When Mg2Pb3 (R-3m) (+2.4% shear strain between [0001] and [11-20]) is calculated with PET-OMAD-S (machine-learned potential), the strain energy is 0.045 meV per atom and the stress in shear is 0.033 GPa.

When BaSrGa (F-43m) is calculated with HSE06, the mean atomic volume is 43.1 Å³ per atom.

We ran LDA on Ti4NiPt3Ge4 (P-43m) and found that its heat of formation is -0.86 eV per atom.

When Cu2CdSnS2Se2 (C2) (+1.5% biaxial strain in the (001) plane) is calculated with r2SCAN+rVV10 (remark: doubtful: the gap is so narrow that the bands may be crossed or inverted), the calculated E_g (direct) is 0.044 eV.